## P replacing Ru at the coincidence interface of RuAl(110) with O-terminated α-quartz SiO2(0001), ground-state solute site, one solute per 1.26 nm² of interface, lattice-matched at 10:6 surface cells with a 0° twist, SiO2 strained by 1.1% and -1%
r²SCAN results
remark: an idealized interface, with no sites tried inside the SiO2; the partner has distorted; may not be fully relaxed; the host has moments that may be an artifact; the interface was relaxed in a higher electronic state
shortest P-Ru distance from the solute: 2.30 Å
shortest P-Al distance from the solute: 2.92 Å
Bader charge of the P solute: -0.20 e
Voronoi volume of the P solute: 13.0 Å³